DFT results

Formula, Space group, Case, Functional, Remark, Result
LuSi2TaO8, I-4, +2.4% biaxial strain in the (001) plane, HSE06@PBE, -, calculated band gap 5.2 eV
Mo4Ti, "R-3m, no. 166", at 6 GPa, DFT-PBEsol, -, change in volume -2.624 %
cubic lead hafnate, "Pm-3m, no. 221", -, AM05, -, lowest optical phonon at the zone centre (negative if imaginary) -89.07 cm⁻¹
ZrPCl, "P3m1, no. 156", -2.4% biaxial strain in the (0001) plane, DFT (LDA), -, volume 21 Å³/atom
NbHf3O8, "P-4m2, no. 115", -0.8% biaxial strain in the (110) plane, DFT (r2SCAN), -, volume 11 Å³/atom
GaRu3V8Lu3, "Pm-3m, no. 221", -, DFT-PBE, -, net magnetic moment 0.0 μB/atom
Sc3V3N8, P-6, -, DFT (r2SCAN), doubtful, hole mass (harmonic mean over directions) 1.246 m_e
AlGaInP3, "Imm2, no. 44", +1% biaxial strain in the (001) plane, DFT (LDA), -, calculated band gap 1.1 eV
cubic lanthanum manganite, -, at 12 GPa, DFT-PBE, -, net magnetic moment 0.7 μB/atom
CdZnO2, R3m, -1% biaxial strain in the (0001) plane, PET-OMat-S (machine-learned potential), -, volume 14 Å³/atom
Cu4ICl3, "P-43m, no. 215", -1% biaxial strain in the (111) plane, DFT-PBEsol, without LO-TO splitting, highest zone-center phonon frequency 243 cm-1
TaHfSi4, "F222, no. 22", -, SCAN, -, density of states within about 0.2 eV of the Fermi level 0.218 states/eV per atom
NbHf5C6, "C2/m, no. 12", +1.2% biaxial strain in the (001) plane, DFT (r2SCAN), -, volume 12 Å³/atom
zinc-blende ZnSe, F-43m, "+3.6% biaxial strain in the (001) plane, other dimensions held", DFT-PBEsol, -, mean distance to the nearest neighbour 2.500 Å; shortest distance from Se to its first shell of neighbours 2.500 Å; longest distance from Se to its first shell of neighbours 2.500 Å
Pd2ThGe2, "I4/mmm, no. 139", -, DFT (r2SCAN), -, elastic constant C33 200.3 GPa; elastic constant C44 60.67 GPa; Poisson's ratio (Hill average) 0.343; longitudinal speed of sound in a polycrystal 4.443 km/s; transverse speed of sound in a polycrystal 2.173 km/s; elastic Debye temperature 272.7 K
Ca2H2ClBr, "P4mm, no. 99", -, r2SCAN+D3(BJ), without LO-TO splitting, highest zone-center phonon frequency 1055 cm-1